Computed values

HSE06 hybrid DFT gives Rh2SrO6 in P-31m, no. 162 a calculated VBM–CBM gap of 0.00 eV.